According to r2SCAN+rVV10, Sr3La3MgTe8 (R-3m) has a (ρλ)_max (worst transport axis) of 54.9 ×10⁻¹⁶ Ω m².

At the DFT-r2SCAN level, LaRhGa4 (Pmma) shows a (ρλ)_max (worst transport axis) of 50.7 ×10⁻¹⁶ Ω m².

At the DFT-r2SCAN level, the Sc-Ir-Cu compound Sc₈IrCu₂ (C2/m, no. 12) shows a (ρλ)_max (worst transport axis) of 68.4 ×10⁻¹⁶ Ω m².

At the DFT-r2SCAN level, C1 Er2 Fe2 Si2 (C2/m, no. 12) shows a (ρλ)_max (worst transport axis) of 66.1 ×10⁻¹⁶ Ω m².

According to DFT-r2SCAN, MnCoSi₂ (manganese cobalt silicide) (P4/mmm, no. 123) has a (ρλ)_max (worst transport axis) of 23.7 ×10⁻¹⁶ Ω m² and a current spin polarisation P of 28 %.

At the DFT-r2SCAN level, the W-Ni-Ir compound W₂Ni₅Ir₂ (P1̄, no. 2) shows a (ρλ)_max (worst transport axis) of 16.4 ×10⁻¹⁶ Ω m².

According to DFT-r2SCAN, Pd3AuB (Amm2) has a (ρλ)_max (worst transport axis) of 10.9 ×10⁻¹⁶ Ω m².

According to DFT-r2SCAN, the Ca-La-Rh-Pt compound Ca₂La₂RhPt₂ (C2/m, no. 12) has a (ρλ)_max (worst transport axis) of 26.1 ×10⁻¹⁶ Ω m².

At the DFT-r2SCAN level, TiTa2Pt (Ama2) shows a (ρλ)_max (worst transport axis) of 19.9 ×10⁻¹⁶ Ω m².

According to DFT-r2SCAN, La2Cu4SnGe3 (P-4m2) has a (ρλ)_max (worst transport axis) of 26.0 ×10⁻¹⁶ Ω m².

At the DFT-r2SCAN level, the Ta-Nb-Fe compound Ta₂NbFe₃ (P4/mmm, no. 123) shows a (ρλ)_max (worst transport axis) of 10.8 ×10⁻¹⁶ Ω m² and a current spin polarisation P of 49 %.

At the DFT-r2SCAN level, Ca₃NiGe₃ (calcium nickel germanide) (C2/m, no. 12) shows a (ρλ)_max (worst transport axis) of 50.5 ×10⁻¹⁶ Ω m².

At the DFT-r2SCAN level, Cu₅InSi (copper indium silicide) (P4/mmm, no. 123) shows a (ρλ)_max (worst transport axis) of 10.2 ×10⁻¹⁶ Ω m².

According to DFT-r2SCAN, the Ti-Ta-Mo-Ru compound TiTaMoRu (P4mm, no. 99) has a (ρλ)_max (worst transport axis) of 11.1 ×10⁻¹⁶ Ω m².

According to DFT-r2SCAN, ScZnGaGe (scandium zinc gallium germanide) (Pmmm, no. 47) has a (ρλ)_max (worst transport axis) of 10.8 ×10⁻¹⁶ Ω m².

According to DFT-r2SCAN, Zr₂TiSi₂ (zirconium titanium silicide) (P4/mbm, no. 127) has a (ρλ)_max (worst transport axis) of 40.2 ×10⁻¹⁶ Ω m².